Computed values

Task: estimate the r2SCANh result for Cu substituting for Cd in Mg2CdZnS4 (I-42m) (1 in 4).
Answer: calculated widest gap near the Fermi level 2.278 eV, calculated gap between filled and empty levels 1.083 eV, net spin moment of the cell 1 μB and largest spin moment on one atom 0.529 μB

Q: What does HSE12s give for orthorhombic InCu2Ca (Pmma)?
A: The density of states within about 0.4 eV of the Fermi level is 0.311 states/eV per atom.

Task: estimate the PET-MAD-S 1.6 (machine-learned potential) result for the trigonal ordered InP0.75As0.25(11-20) surface (P3m1) (thickness t = 10.5 Å).
Answer: surface energy 0.60 J/m2

Q: What does r2SCAN+rVV10 give for the monoclinic ordered Sc0.5Ga0.5N(010) surface (C2/m) (thickness t = 4.6 Å) (remark: doubtful: the cell's symmetry or starting geometry may have kept it from a lower structure)?
A: The calculated band gap is 0.00 eV.

Q: What does DD-r2SCANH give for Nb substituting for Ca in CaGe2O5 (P-1) (25% Nb) (remark: doubtful: the moment doesn't fit the electron count, so bands are partly filled on this k-mesh)?
A: The calculated widest gap near the Fermi level is 2.326 eV, the calculated gap between filled and empty levels is 0.000 eV, the net spin moment of the cell is 2.5 μB and the largest spin moment on one atom is 1.212 μB.

Task: estimate the MS-B86bl result for hexagonal Pt8LaBaB2 (P6/mmm).
Answer: density of states within about 0.4 eV of the Fermi level 0.455 states/eV per atom

Task: estimate the r2SCAN result for neutral v_{Ir} in orthorhombic IrSr2Ge (Amm2) (32-atom cell, μ_i = μ_i(pure element)) (remark: doubtful: it includes the strain energy of another functional's geometry).
Answer: formation energy 1.01 eV

Task: estimate the PET-OMat-S (machine-learned potential) result for the tetragonal Co4HfGe6(001) surface (I-42m) (thickness t = 12.8 Å).
Answer: surface energy 1.19 J/m2

Q: What does HISS give for Y substituting for Gd (3-fold site) in Gd3CI3 (P21/m) (1 in 12)?
A: The net spin moment of the cell is 80.33 μB and the largest spin moment on one atom is 7.124 μB.

Task: estimate the PBE0-1/3 result for Zn_{In} in trigonal Al4InBAs6 (P3m1) (substituted fraction x = 1/4) (remark: doubtful: the k-mesh, or the interpolation on it, may be too coarse).
Answer: net spin moment of the cell 0.000 μB and largest spin moment on one atom 0.000 μB

Q: What does PBEsol give for Mn substituting for V in VIn2AlO6 (R3) (1 in 4)?
A: The density of states within about 0.4 eV of the Fermi level is 0.323 states/eV per atom, the spin polarisation near the Fermi level is 98.02 %, the net spin moment of the cell is 9.985 μB and the largest spin moment on one atom is 3.935 μB.

Task: estimate the HSE06 result for the (10-11) surface of Ir3Sn4 (R-3m) (10.7 Å film) (remark: doubtful).
Answer: density of states within about 0.2 eV of the Fermi level 0.408 states/eV per atom

Task: estimate the HISS result for Ti substituting for Co in CoPt3 (Pm-3m) (11.1% Ti).
Answer: density of states within about 0.4 eV of the Fermi level 0.446 states/eV per atom, spin polarisation near the Fermi level -2.50 %, net spin moment of the cell 30.17 μB and largest spin moment on one atom 2.571 μB

Task: estimate the r2SCAN result for the (11-20) surface of LuScO2 (R-3m) (6.9 Å film).
Answer: surface energy 1.17 J/m2

Task: estimate the r2SCAN+D3(BJ) result for neutral v_{Ti} (4-fold site) in monoclinic Ti3SiO8 (Cm) (36-atom cell, μ_i = μ_i(pure element)) (remark: doubtful: it includes the strain energy of another functional's geometry).
Answer: formation energy 15.65 eV

Q: What does PBEsol give for the monoclinic Sr2SiO4(100) surface (P21/m) (thickness t = 10.4 Å)?
A: The calculated smallest direct gap is 3.511 eV.

Task: estimate the PBEsol result for tetragonal Pt2BaAs2 (I4/mmm).
Answer: density of states within about 0.4 eV of the Fermi level 0.475 states/eV per atom

Task: estimate the PET-OMat-S (machine-learned potential) result for Cd_{Zn} (site 1 of 3) in tetragonal Zn11Ca (I41/amd) (substituted fraction x = 1/22).
Answer: substitution energy 0.06 eV

Q: What does r2SCAN+rVV10 give for Co_{Ni} (next to 4 Mo and 8 Pt) in monoclinic Ni3Pt4Mo (C2/m) (substituted fraction x = 1/12) (remark: doubtful)?
A: The net spin moment of the cell is 13.28 μB.

Q: What does r2SCAN+rVV10+SOC give for tetragonal Zn4Ag8La (I4/mmm)?
A: The density of states within about 0.4 eV of the Fermi level is 0.388 states/eV per atom.

Q: What does r2SCAN give for Li substituting for Mg in MgPt6Pd (Fm-3m) (1 in 4)?
A: The density of states within about 0.4 eV of the Fermi level is 0.949 states/eV per atom.

Task: estimate the r2SCAN+D3(BJ)-ATM result for a sheet of monoclinic CuC4N2H4Cl2 (C2/m) (3 layers thick) (remark: doubtful).
Answer: mean electron effective mass 8.00 m_e

Task: estimate the vdW-DF3-opt2 result for triclinic ordered BTe0.75Se0.25S (P1) (remark: doubtful: it includes the strain energy of another functional's geometry).
Answer: formation energy -0.10 eV/atom

Task: estimate the PBEsol result for the tetragonal Fe2CeP2(100) surface (I4/mmm) (thickness t = 5.7 Å).
Answer: work function 4.07 eV